A full inhibitor layer of (tert-butyl)(dimethylamino)dimethylsilane (bound by SiMe2(tBu)(NMe2) → SiC8H20N* + ½ H2) on clean (0001) surface of ruthenium (1.57 nm² cell, 1.9 molecules per nm²) was studied in RPBE//r2SCAN+rVV10 (remark: r2SCAN+rVV10 missed its lab check on layers' densities and losses), where its average reaction energy per molecule equals 1.24 eV.

Within r2SCAN+rVV10, the reaction [C7H18NO2Si]* + Ru(tmm)(CO)3 → [C7H18NO2Si]Ru(tmm)(CO)2* + CO (Ru(tmm)(CO)3 = tricarbonyl(trimethylenemethane)ruthenium) at a full inhibitor layer of (3-aminopropyl)triethoxysilane (bound by APTES + H* → SiC7H18NO2* + C2H6O; 0.7 per nm²) on methylated a-SiO₂ representing SiOCH, with surface densities of 2.8 nm⁻² for Si-CH₃ and 1.4 nm⁻² for OH (1.45 nm² cell) (remark: not checked against measurements; one patch of a glass that a learned potential made; the slab may have a lower form) is found to have a reaction energy from the separated reactants to the adsorbed products of 0.26 eV and an overall reaction energy, separated reactants to separated products of 0.45 eV.

Within transition-state theory on optB88-vdW//r2SCAN+rVV10, H2 adsorbed on a-HfO₂ (6.7 OH/nm²) bearing O-Ru(C₆H₆)(chd·H)* formed by O-H* + Ru(C₆H₆)(chd) → O-Ru(C₆H₆)(chd·H)* (1.19 nm² cell, gas at 10 Pa) (remark: not checked against measurements; one patch of a glass that a learned potential made) is found to have a common logarithm of the fraction of sites occupied by the intact molecule at equilibrium at 250 °C, disregarding reactions of -6.9.

The reaction SiH3(NSi2H6) → SiH2(NSi2H6)* + H* at a full inhibitor layer of aniline (bound by aniline → C6H6N* + ½ H2; 2.7 per nm²), less one molecule per cell, on clean (110) surface of tungsten (1.48 nm² cell, gas at 10 Pa) was studied in transition-state theory on rev-vdW-DF2//r2SCAN+rVV10 (remark: not checked against measurements; from a constrained structure, not a true saddle; with estimated vibrations), where its log₁₀ of the net reaction rate per surface site (s⁻¹) at 150 °C, side reactions ignored equals 4.4, its log₁₀ of the net reaction rate per surface site (s⁻¹) at 250 °C, side reactions ignored equals 4.3 and its log₁₀ of the net reaction rate per surface site (s⁻¹) at 350 °C, side reactions ignored equals 4.3.

Within transition-state theory on r2SCAN+rVV10, tetrakis(dimethylamido)hafnium adsorbed on a full inhibitor layer of 1,3-diisopropylimidazol-2-ylidene (bound by IiPr → IiPr*; 1.3 per nm²), less one molecule per cell, on clean (111) surface of copper (1.48 nm² cell) (remark: not checked against measurements; with estimated vibrations) is found to have an activation energy of non-dissociative desorption at 250 °C (Arrhenius) of 1.53 eV, a log10 A (s⁻¹), molecular desorption, 250 °C of 22.3, a log10(k_des/s⁻¹) for molecular desorption at 150 °C of 4.0, a log10(k_des/s⁻¹) for molecular desorption at 250 °C of 7.5 and a log10(k_des/s⁻¹) for molecular desorption at 350 °C of 9.9.

Mo(CO)6 adsorbed on a full inhibitor layer of hexafluoroacetylacetone (enol) (bound by Hhfac → C5HO2F6* + ½ H2; 2.8 per nm²), less one molecule per cell, on pristine (100) surface of TiN (1.78 nm² cell, gas at 10 Pa) was studied in transition-state theory on rev-vdW-DF2//r2SCAN+rVV10 (remark: not checked against measurements; its electronic state is in doubt; with estimated vibrations), where its common logarithm of the fraction of sites occupied by the intact molecule at equilibrium at 250 °C, disregarding reactions equals -13.6.